With optPBE-vdW, we obtain for a neutral vacancy on the tantalum sublattice (V_Ta) in TaSn2 in I4/mcm, No. 140 (24-atom host supercell, Sn-rich regime) (remark: doubtful: it includes the strain energy of another functional's geometry) a formation energy of 1.10 eV.
With r2SCAN+SOC, we obtain for a neutral nitrogen interstitial defect (N_i) in AgSn2TeSe3 in R-3m, No. 166 (28-atom supercell, referenced to the pure elements) (remark: doubtful: it includes the strain energy of another functional's geometry) a formation energy of 1.61 eV.
With r2SCAN+D3(BJ)-ATM, we obtain for a neutral vacancy on the tantalum sublattice (V_Ta) (site 2 of 3) in Ta6Nb2CN3 in P2/m, No. 10 (24-atom supercell, referenced to the pure elements) a formation energy of 2.74 eV.
Calculations on a neutral vacancy on the oxygen sublattice (V_O) in ZnInNO in Pca2_1, No. 29 (32-atom supercell, referenced to the pure elements) with SevenNet-l3i5 (machine-learned potential) yield a formation energy of 4.39 eV.
Calculations on neutral antisite copper on the gold sublattice (Cu_Au) in AuCu3 in P6_3/mmc, No. 194 (24-atom host supercell, Au-rich regime) with r2SCAN meta-GGA yield a formation energy of 0.43 eV.
Calculations on a neutral Ti vacancy in TiRhCo2 in P4/mmm (32-atom cell, from the pure elements) with GGA-PBEsol (remark: doubtful: the cells may be in different spin or electronic states, so their differences needn't come from the stated change) yield a formation energy of 4.61 eV.
With rev-vdW-DF2, we obtain for a neutral La-on-Zn antisite in La4CuZn in P4/mmm (24-atom cell, from the pure elements) (remark: doubtful: it includes the strain energy of another functional's geometry) a formation energy of 1.39 eV.
Calculations on neutral antisite zinc on the palladium sublattice (Zn_Pd) in Pd2AuZn3 in P4/mmm, No. 123 (24-atom supercell, referenced to the pure elements) with r2SCAN meta-GGA yield a formation energy of 1.20 eV.
With r2SCAN meta-GGA, we obtain for a neutral vacancy on the platinum sublattice (V_Pt) (5-fold site) in CaPt2ZnSi in P4/nmm, No. 129 (30-atom supercell, referenced to the pure elements) a formation energy of 2.49 eV.
With SCAN+rVV10, we obtain for a neutral vacancy on the rhodium sublattice (v_Rh) in V6RhGa in Pm-3, No. 200 (32-atom supercell, referenced to the pure elements) (remark: doubtful: it includes the strain energy of another functional's geometry) a formation energy of 5.23 eV.
With r2SCAN+SOC, we obtain for neutral antisite platinum on the antimony sublattice (Pt_Sb) in SrPt5Sb in P-1, No. 2 (42-atom supercell, referenced to the pure elements) (remark: doubtful: it includes the strain energy of another functional's geometry) a formation energy of 2.05 eV.
With PET-OMat-S (machine-learned potential), we obtain for neutral antisite ruthenium on the silver sublattice (Ru_Ag) (next to 8 Ag and 4 Ru) in VRuAg2 in P4/nmm, No. 129 (32-atom supercell, referenced to the pure elements) a formation energy of 1.17 eV.
With DFT-LDA, we obtain for a neutral Rb interstitial in Rb2KCu3As2 in R-3m (32-atom cell, from the pure elements) (remark: doubtful: it includes the strain energy of another functional's geometry) a formation energy of 1.31 eV.
With vdW-DF2, we obtain for a neutral Ta vacancy in TaOCl2Br in C2/m (30-atom cell, from the pure elements) (remark: doubtful: it includes the strain energy of another functional's geometry) a formation energy of 11.10 eV.
Calculations on a neutral Rh vacancy (next to 6 Mg and 2 Sn) in Mg5Rh6Sn in C2/m (36-atom cell, from the pure elements) with GGA-PBEsol yield a formation energy of 1.12 eV.
With r2SCAN+D3(BJ), we obtain for neutral antisite antimony on the cadmium sublattice (Sb_Cd) in CdSb2 in I4_122, No. 98 (24-atom host supercell, Cd-rich regime) a formation energy of 1.62 eV.
With r2SCAN meta-GGA, we obtain for neutral antisite rhodium on the platinum sublattice (Rh_Pt) in YRhPt in Imma, No. 74 (36-atom supercell, referenced to the pure elements) a formation energy of 0.58 eV.
Calculations on a neutral Nb vacancy in TaNbWMo in Cmm2 (36-atom cell, from the pure elements) with GGA-PBEsol yield a formation energy of 3.88 eV.
Calculations on neutral antisite phosphorus on the aluminum sublattice (P_Al) in Ga2Al2P3Sb in C2, No. 5 (32-atom supercell, referenced to the pure elements) with GGA-PBEsol yield a formation energy of 2.41 eV.
Calculations on a neutral vacancy on the copper sublattice (V_Cu) in Pt5Cu in P4/mmm, No. 123 (24-atom host supercell, Pt-rich regime) with r2SCAN meta-GGA yield a formation energy of 1.18 eV.
Calculations on the neutral silver self-interstitial (Ag_i) in Au3Ag2 in P4/m, No. 83 (30-atom host supercell, Au-rich regime) with r2SCAN meta-GGA yield a formation energy of 3.59 eV.
Calculations on a neutral vacancy on the tellurium sublattice (V_Te) (site 6 of 6) in BeHg2Te3 in P3m1, No. 156 (36-atom supercell, referenced to the pure elements) with r2SCAN meta-GGA yield a formation energy of 0.84 eV.
With GGA-PBEsol, we obtain for a neutral In-on-P antisite (site 1 of 4) in InAl3P4 in Pm (32-atom cell, from the pure elements) a formation energy of 3.78 eV.
With r2SCAN meta-GGA, we obtain for a neutral vacancy on the nickel sublattice (V_Ni) in Pt4Ni in I4/m, No. 87 (30-atom host supercell, Pt-rich regime) (remark: doubtful) a formation energy of 0.76 eV.